Calculated properties

DD-PBE0 on HSE06 geometries predicts that the Ag_Si–Hᵢ center in diamond cubic Si (net charge 0, S = 1 spin state, roughly trigonal (C_3v)) (remark: not fully relaxed) has a summed spin population Σρ(Ag) of 0.25 electrons, a summed spin population Σρ(H) of 0.04 electrons and a summed spin population Σρ(Si) of 1.72 electrons.
LAK on r2SCAN geometries gives an O atom (bonded to 2 In and 1 Zn at 1.97 to 2.09 Å) in non-crystalline In–Ga–Zn oxide with [In]:[Ga]:[Zn] = 2:1:2 (quenched sample no. 6, free of defects) (remark: such values missed their lab check; a learned potential made the glass) a ¹⁷O quadrupolar coupling constant C_Q of 4.03 MHz.
optB88-vdW//rev-vdW-DF2 gives the surface reaction SiHBr₂_ads → SiHBr_ads + Br_ads on single-crystal W(110) (remark: not checked against measurements) a ΔEr (each adsorbed species calculated separately) of -1.02 eV.
optB88-vdW//rev-vdW-DF2 gives the reaction CH3OH* → CH3O* + H* on Ru(0001) precovered with 5.9 CH3 per nm² (1.02 nm² cell) (remark: the same calculation in rev-vdW-DF2 missed its lab check on clean surfaces' barriers) a barrier height from the adsorbed reactant to the transition state of 0.58 eV, a reverse activation energy relative to the separately adsorbed products of 1.18 eV and a ΔΔE_TS (covered − clean, each vs. gas phase) of -0.05 eV.
rev-vdW-DF2 gives the bond-breaking step Al(C₂H₅)₃* → Al(C₂H₅)₂* + C₂H₅* on the Al/Cu-terminated (101) slab of θ-CuAl₂ (remark: this method puts whole depositions too far uphill) a ΔEr (each adsorbed species calculated separately) of -0.30 eV.
a mean-field microkinetic model on r2SCAN+rVV10//rev-vdW-DF2 (worse than guessing on published processes) predicts that thermal MoSi₂ ALD on Si-terminated hexagonal MoSi₂(101̄1) using a MoBr₄/SiH₃Cl pulse sequence (doses: 10 Pa for 2 s then 100 Pa for 10 s, with 5 s purges) (remark: this model missed its lab check; growth from the precursor alone may be false; some by-products' volatility is assumed; saturation is unsure, as dense layers rebuild the surface; a dose's limit may be the assumed depth at some temperatures) has a minimum temperature of the ALD window, scanned from 50 to 400 °C of 325 °C.
r2SCAN+rVV10 gives the band of the rock of CH3 bonded to Al (mixed with the rock of CH3 bonded to Ga; the highest in wavenumber of 4 such; one mode per cell) at the reacting site before the step AlMe2* → AlMe* + Me* (earlier: AlMe3 monomer dissociates at its bond to Me) on bare amorphous InGaZnO₄ (1.2 nm² supercell) (remark: not checked against measurements; one small patch, and a learned potential made the glass) a per-cell infrared absorption intensity for light polarized normal to the surface of 3.7 km/mol.
r2SCAN on r2SCAN+rVV10 geometries predicts that an F atom (in F2HN, which has no bond to the surface; bonded to N; one of 2 alike) of reacted NF3 (split into F2HN (with H from the slab, with no bond to the surface) and F (on Ti)) on TiN(111) slab capped by a complete layer of NH in place of the next N plane (coverage 1.08 × 10¹⁴ cm⁻²) (remark: an idealized termination; other products may be lower; a charge-transfer final state, so the main line may lie higher) has a Bader atomic charge q(F) in the core-hole final state, hole charge counted of 0.10 e and a gain in QTAIM electron population of the adsorbate due to the core hole (exaggerates the charge transfer) of 0.72.
r2SCAN predicts that cleavage along the (110) plane of CdSe in F4̄3m (both surfaces Cd–Se terminated, initial interplanar distance 2.17 Å at the cleavage plane) has a rigid decohesion energy at an opening of 1.4 Å of 0.903 J/m², a rigid decohesion energy at an opening of 1.9 Å of 1.072 J/m², a rigid decohesion energy at an opening of 2.6 Å of 1.182 J/m², a rigid decohesion energy at an opening of 3.6 Å of 1.232 J/m² and an ideal work of separation (rigid, fully separated) of 1.249 J/m².
r2SCAN-D4//ωB97X-D3(BJ) gives the reaction Fe(CO)₄(PF₃)(g) + e⁻ → Fe(CO)₃(PF₃)⁻(g) + CO⁺(g) + e⁻ (remark: not checked against measurements; the double hybrid and the other functionals disagree) a 0 K thermochemical threshold energy of 13.02 eV.
HSE06 ΔSCF on r2SCAN geometries predicts that the Mo_W–Hᵢ center in 2H-WS₂ in P6₃/mmc (2H polytype, at the measured lattice, charge -1, atom: S with 2 W at 2.39 to 2.41 Å and 1 Mo at 2.41 Å, 2.4 Å from the defect) (remark: such values missed their lab check, which had only other elements) has a S 2p core-level binding energy shift from the defect-free crystal of -0.67 eV.
r2SCAN predicts that a Ga atom (bonded to 4 O; 2.32 Å from the defect) at interstitial H (charge -1; as H on metal; nearest metals Ga at 1.7 Å, In at 1.8 Å, Ga at 2.3 Å, In at 2.8 Å and Ga at 3.6 Å) in non-crystalline In-Ga oxide of metal composition In:Ga = 1:5 (remark: not checked against measurements; a learned potential made the glass; usually not the lowest form at this charge; without the cell's charged background, about 0.2 eV higher per unit of positive charge; with the core hole its sign may differ) has an initial-state Ga 1s binding energy relative to the average for gallium in the defect-free film of 0.34 eV and an initial-state Ga 1s core-level shift (CLS) from the same atom's binding energy in the pristine structure of 0.08 eV.
r2SCAN gives a Zn atom (bonded to 4 O; 2.29 Å from the defect) at an O vacancy (charge 0; the missing O was bonded to 2 In and 2 Zn; nearest metals Zn at 1.5 Å, In at 1.9 Å, In at 2.3 Å, Zn at 2.3 Å and Zn at 3.5 Å) in non-crystalline In–Ga–Zn oxide with [In]:[Ga]:[Zn] = 3:1:1 (remark: not checked against measurements; a learned potential made the glass; it may ionize in a larger cell; with the core hole its sign may differ) an initial-state Zn 1s binding energy relative to the average for zinc in the defect-free film of 0.27 eV and an initial-state Zn 1s core-level shift (CLS) from the same atom's binding energy in the pristine structure of -0.06 eV.
r2SCAN gives a Be_Ti center in Ti₂AlN in P6₃/mmc (remark: not checked against measurements) a dissolution energy of Be with elemental bulk Be and Ti as reference states of 2.79 eV.
optB88-vdW//rev-vdW-DF2 predicts that the surface step Ni(CO)₄(ads) → Ni(CO)₃(ads) + CO(ads) on Ni/Si-terminated NiSi(111) with a preadsorbed N(CH₃)₂ coverage of 2.6 nm⁻² (1.16 nm² surface supercell) (remark: the same calculation in rev-vdW-DF2 missed its lab check on clean surfaces' barriers; the layer rearranges into a higher form than its reference, and a lower one may exist) has a barrier height from the adsorbed reactant to the transition state of 0.40 eV.
r2SCAN+rVV10 gives the band of the antisymmetric C-H stretch of CH3 bonded to Si (the higher in wavenumber of 2 such; 2 modes per cell) at the reacting site after the step SiMe3(NMe2) → SiMe3* + NMe2* on bare Al(111) (1.1 nm² cell) (remark: not checked against measurements; the product may have lower forms) a per-cell infrared absorption intensity for light polarized normal to the surface of 0.5 km/mol.
PBEsol ΔSCF on r2SCAN+rVV10 geometries gives a surface Pd atom (bonded to H and 9 Pd, and to B of the adsorbate; 0.1 Å above the adsorbate-free surface's top heavy atom; one of 2 alike) beside reacted B2H6 (split into B2H5 (on Pd) and H (on Pd)) on bare (111)-oriented palladium surface (coverage 0.95 × 10¹⁴ cm⁻²) (remark: its lab check passed, but had no case like this; other products may be lower) an EB(Pd 3d5/2) (EF = 0, calibrated to one experimental line) of 335.59 eV and a Pd 3d5/2 CLS relative to the substrate component of 0.51 eV.
RPBE on r2SCAN geometries gives nickel diffusing by the vacancy mechanism in Ta₂AlC in P6₃/mmc (substituting for Al, as a complex with a vacant Al site) (remark: the same calculation in r2SCAN missed its lab check; a lower path may be missing) an extrinsic diffusion activation energy (fixed vacancy concentration) of 0.77 eV.
ωB97M-V/C-PCM//B3LYP-D4 gives the aqueous cleavage of the Si-N bond of Si(NH2)(OH)2-N(SiH3)2 (a cluster model of silicon nitride) by HF with H3PO4 (3 further explicit waters, etchant at 1 mol/L, its parts already together, associative path) (remark: this method missed its lab check; the change with temperature is unreliable; probably overstates the barrier, as another protonated group would leave first; ωB97M-V's Si-N barriers are far below those from measured etch rates) a log10 of the Eyring rate constant per bond (s⁻¹) at 80 °C and 1 M preassociated etchant of 8.4 and a log10 of the Eyring rate constant per bond (s⁻¹) at 160 °C and 1 M preassociated etchant of 8.5.
PBEsol gives layered hexagonal phase of AlN containing strontium at 8.33% and hafnium at 8.33% of the cation sites, constrained to stay flat (stress-free, Al₄₀Sr₄Hf₄N₄₈ SQS supercell, one configuration) (remark: not checked against measurements) an energy difference from the wurtzite phase, E − E_wurtzite of 216.8 meV per formula unit.
DD-r2SCAN predicts that the C_N–V_Al center in wurtzite AlN (N↑ − N↓ equivalent to 0 μB at q = -2 and 1 μB at q = -3, higher-lying local minimum at q = -2) (remark: a lower electronic state was found; the pair isn't bound at some charges) has a configuration-coordinate difference ΔQ between the q = -2 and q = -3 equilibrium geometries of 1.34 amu^½ Å and a maximum ionic displacement between the -2 and -3 charge states of 0.14 Å.
HSE06 on r2SCAN geometries gives substitutional Ge on the Sb site at the Ga-core 90° Shockley partial in GaSb in F4̄3m (Burgers vector 1/6⟨112⟩, line along ⟨110⟩, glide plane (111), core structure: glide set, with the double-period reconstruction, one defect per 17.3 Å of line) (remark: the same calculation in r2SCAN missed its lab check in Si; includes the potential of a charged line, which depends on the cell; an electronic state is unsure) an Eb to the dislocation (Eb > 0 attractive), EF − E_VBM = 0.1 eV of -0.18 eV and an Eb to the dislocation (Eb > 0 attractive), EF − E_VBM = 0.68 eV of -0.18 eV.
rev-vdW-DF2 predicts that Pt(CH₂CCH₂)* on Pt(111) (remark: this method missed its lab check) has a formation energy w.r.t. Pt(s) + CH₄(g) + H₂(g) of 3.18 eV.
r2SCAN+rVV10//rev-vdW-DF2 gives the reaction HCOOH* → HCO* + OH* on Mo(110) precovered with 2.3 (EtCp) per nm² (1.75 nm² cell) (remark: the same calculation in rev-vdW-DF2 missed its lab check on clean surfaces' barriers) a barrier height from the adsorbed reactant to the transition state of 0.22 eV and a reverse activation energy relative to the separately adsorbed products of 1.63 eV.